RbOsF6 in R-3m, no. 166 / HSE06 hybrid DFT (remark: doubtful: two programs disagree under PBEsol) / mean distance d_avg of the 12 nearest atoms from the Rb site 3.127 Å